Calculated properties

* HfO2(-111) (monoclinic, clean surface), Cl atom (in Cl5W; bonded to W; Cl-W 2.26 Å; one of 2 alike) of reacted WCl6 (split into Cl5W (on Hf and O) and Cl (on Hf)), θ = 0.76 nm⁻²: r²SCAN+rVV10 (remark: other products may be lower) height h above the top non-H atom of the adsorbate-free slab 3.4 Å
* clean Al(111) surface, F atom (bonded to W; F-W 1.84 Å; one of 2 alike) of intact adsorbed WF6, θ = 0.91 nm⁻²: r²SCAN+rVV10 (remark: partly dissociated, with a bond stretched by over 18%; at best metastable, as a reacted form is lower) height h above the top non-H atom of the adsorbate-free slab 3.4 Å
* adsorbate-free β-Ga2O3(010), F atom (in F5W; bonded to W; F-W 1.87 Å; one of 2 alike) of reacted WF6 (split into F5W (on Ga and O) and F (on Ga)), θ = 0.73 nm⁻²: r²SCAN+rVV10 (remark: the surface is metastable, as it has a lower form; other products may be lower) height h above the top non-H atom of the adsorbate-free slab 1.7 Å
* Pt(111) with a quarter monolayer of O adsorbed at fcc hollows in a (2×2) pattern, O atom (in C9H9O3Ru; bonded to C; O-C 1.17 Å; one of 2 alike) of the adsorbed product of the step Ru(dmbd)(CO)3 → C9H9O3Ru* + H* (Ru(dmbd)(CO)3 dissociates at a C-H bond of one of the diene's methyls; dmbd = 2,3-dimethylbutadiene), θ = 0.94 nm⁻²: r²SCAN+rVV10 (remark: the program warned about the relaxation's electronic state; the product may have lower forms) height h above the top non-H atom of the adsorbate-free slab 1.7 Å
* F-terminated amorphous Al2O3 (7.2 F nm⁻²), F atom (bonded to C; F-C 1.35 Å) of intact adsorbed hexafluorobutadiene, θ = 0.90 nm⁻²: r²SCAN+rVV10 (remark: one small patch, and a learned potential made the glass; the surface is metastable, as it has a lower form) height h above the top non-H atom of the adsorbate-free slab 1.1 Å
* bare hexagonal La2O3(0001), F atom (in F4S; bonded to S; F-S 1.63 Å) of reacted SF6 (split into F4S (on La) and 2 × F (on La)), coverage 0.83 per nm²: r²SCAN+rVV10 (remark: other products may be lower) height h above the top non-H atom of the adsorbate-free slab 3.7 Å
* bare GaN(10-10), F atom (in F3S; bonded to S; F-S 1.56 Å; one of 2 alike) of reacted SF6 (split into F3S (on N), F (on N) and 2 × F (on Ga)), coverage 1.01 per nm²: r²SCAN+rVV10 (remark: other products may be lower) height h above the top non-H atom of the adsorbate-free slab 2.1 Å
* uncovered, distorted (100) face of TaN in its cubic phase, N atom (bonded to 2 C and Sn; N-C 1.43 to 1.44 Å, N-Sn 2.13 Å) of intact adsorbed Sn(NMe2)4, θ = 0.65 nm⁻²: r²SCAN+rVV10 (remark: the thin slab distorts; the surface is metastable, as it has a lower form; at best metastable, as a reacted form is lower) height h above the top non-H atom of the adsorbate-free slab 3.0 Å
* OH- and H-passivated Si(100)-2×1 (one of each per dimer, OH lining one side of the row and H the other), Cl atom (bonded to Sn; Cl-Sn 2.33 Å; one of 3 alike) of intact adsorbed SnCl4, θ = 0.85 nm⁻²: r²SCAN+rVV10 (remark: the surface is metastable, as it has a lower form; at best metastable, as a reacted form is lower) height h above the top non-H atom of the adsorbate-free slab 2.7 Å
* ZrO2(-111) (monoclinic, clean surface), Cl atom (in Cl5W; bonded to W; Cl-W 2.27 Å; one of 2 alike) of reacted WCl6 (split into Cl5W (on O and Zr) and Cl (on Zr)), θ = 0.75 nm⁻²: r²SCAN+rVV10 (remark: other products may be lower) height h above the top non-H atom of the adsorbate-free slab 2.4 Å
* clean W(110) surface, F atom (in F4W; bonded to W, and to W of the surface; F-W 1.98 Å, F-surface W 2.27 Å; one of 2 alike) of the adsorbed product of the step WF5* → WF4* + F* (earlier: WF6 dissociates at its bond to F), θ = 0.88 nm⁻²: r²SCAN+rVV10 (remark: the product may have lower forms) height h above the top non-H atom of the adsorbate-free slab 2.3 Å